DFT results

compound & symmetry & system & theory & remark & substitutional energy [eV] \\
\hline
TiMo₂VS₈ & P3m1, no. 156 & phosphorus substituting for sulfur (P_{S}) (site 2 of 8), 1 out of 24 & HSE06+D3(BJ) & - & 2.56 \\
Ga₅Al₂As₄Sb₃ & Cm, no. 8 & sulfur substituting for arsenic (S_{As}) (site 4 of 4), 1 out of 12 & optB88-vdW & doubtful: it includes the strain energy of another functional's geometry & -0.29 \\
RbEuS2 & R-3m & P substituting for S, 1 in 14 & rMS-RPBEl & doubtful: it includes the strain energy of another functional's geometry & 2.53 \\
HfCuZn & P31m, no. 157 & cadmium substituting for copper (Cd_{Cu}) (next to 6 Hf and 3 Zn), 1 out of 9 & AM05 & doubtful: it includes the strain energy of another functional's geometry & 1.02 \\
Ga₇Te₁₀ & R32, no. 155 & iodine substituting for tellurium (I_{Te}) (site 1 of 5), 1 out of 20 & PET-MAD-S 1.6 (machine-learned potential) & - & 0.10 \\
TiIrCo6 & P4/mmm & Pt substituting for Ir, 1 in 4 & r²SCAN & doubtful & -0.23 \\
Zr₅Al₂Sb & Fmmm, no. 69 & lead substituting for antimony (Pb_{Sb}), 1 out of 4 & HSE & doubtful: it includes the strain energy of another functional's geometry & 1.49 \\
BaAg₄As₂ & P4₂/mnm, no. 136 & silicon substituting for arsenic (Si_{As}), 1 out of 8 & PET-OMat-S (machine-learned potential) & - & 0.80 \\
Mn₃Co₄Pt & P-4m2, no. 115 & ruthenium substituting for cobalt (Ru_{Co}) (site 2 of 3), 1 out of 16 & r²SCAN & doubtful: the cells may be in different spin or electronic states, so their differences needn't come from the stated change & 0.64 \\
Ba₂YB₂O₆Cl & P2₁/m, no. 11 & lanthanum substituting for yttrium (La_{Y}), 1 out of 4 & r2SCAN+D3(BJ) & doubtful: it includes the strain energy of another functional's geometry & 0.72 \\
Zr₃AlN & Cmcm, no. 63 & hafnium substituting for zirconium (Hf_{Zr}) (14-fold site), 1 out of 18 & SevenNet-0 (machine-learned potential) & - & -0.02 \\
In₃Al₂P₃Sb₂ & Cm, no. 8 & silicon substituting for phosphorus (Si_{P}) (site 3 of 3), 1 out of 9 & DFT-LDA & doubtful: it includes the strain energy of another functional's geometry & 1.51 \\
ScHf₂Cu₉ & C2/m, no. 12 & palladium substituting for copper (Pd_{Cu}) (site 3 of 3), 1 out of 27 & r²SCAN & - & -0.73 \\
Ba₂CuO₃ & Immm, no. 71 & cerium substituting for barium (Ce_{Ba}), 1 out of 10 & LDA+SOC & doubtful: it includes the strain energy of another functional's geometry & -1.94 \\
wurtzite MgTe & - & molybdenum substituting for magnesium (Mo_{Mg}), 1 out of 24 & HSE & - & 3.90 \\
Hf2Zr5TaN8 & P1 & C substituting for N (site 8 of 8), 1 in 16 & r²SCAN & - & 1.93 \\
KCu₂NbSe₄ & Pm, no. 6 & cadmium substituting for copper (Cd_{Cu}) (site 2 of 2), 1 out of 8 & r²SCAN & - & 1.02 \\
TiHf2NbTe8 & P1 & Se substituting for Te (site 8 of 8), 1 in 16 & rev-vdW-DF2 & - & -0.69 \\
La₂MnIr₃Si₄ & C222, no. 21 & germanium substituting for silicon (Ge_{Si}) (site 3 of 3), 1 out of 12 & GGA-PBEsol & - & 0.42 \\
Pb₈SSe₃Te₄ & R-3m, no. 166 & chlorine substituting for selenium (Cl_{Se}), 1 out of 6 & BLYP & doubtful: it includes the strain energy of another functional's geometry & -0.24 \\
Sn3Si3CGe5 & Cm & Bi substituting for Ge (site 1 of 5), 1 in 15 & DFT-LDA & doubtful: it includes the strain energy of another functional's geometry & 1.35 \\
In3Ga2As2Sb3 & F222 & Cd substituting for In (next to 4 As), 1 in 9 & GGA-PBEsol & - & 0.56 \\
ZrSi₂ & C2/c, no. 15 & bismuth substituting for silicon (Bi_{Si}) (next to 4 Si and 4 Zr), 1 out of 20 & HSE & - & 1.77 \\
CdZn5Se3Te3 & Cm & Au substituting for Zn (site 3 of 5), 1 in 15 & OFR2 & doubtful: it includes the strain energy of another functional's geometry & 1.98 \\
SrLaIr & P3m1, no. 156 & yttrium substituting for lanthanum (Y_{La}), 1 out of 9 & GGA-PBEsol & - & 0.23 \\
Ti3C2Si & P63/mmc & Zn substituting for Ti (6-fold site), 1 in 24 & r²SCAN & - & 5.20 \\
MgCdZn₂O₄ & Pmm2, no. 25 & aluminum substituting for zinc (Al_{Zn}), 1 out of 8 & PET-OMAD-S (machine-learned potential) & - & -3.27 \\
hexagonal perovskite BaNiO₃ & - & zinc substituting for nickel (Zn_{Ni}), 1 out of 6 & GGA-PBEsol & - & 1.64 \\
IrGa₄Al & I4/mcm, no. 140 & tin substituting for gallium (Sn_{Ga}), 1 out of 16 & r²SCAN & - & 0.21 \\
In₃Al₂PSb₄ & R3m, no. 160 & tin substituting for antimony (Sn_{Sb}) (site 2 of 4), 1 out of 16 & GGA-PBEsol & - & 0.61 \\
anti-CdI2-type Ti2O & P-3m1 & Nb substituting for Ti, 1 in 18 & GAM & doubtful: it includes the strain energy of another functional's geometry & 1.09 \\
high-pressure clinoenstatite (MgSiO₃) & - & indium substituting for magnesium (In_{Mg}) (site 1 of 2), 1 out of 12 & r²SCAN & - & 5.96 \\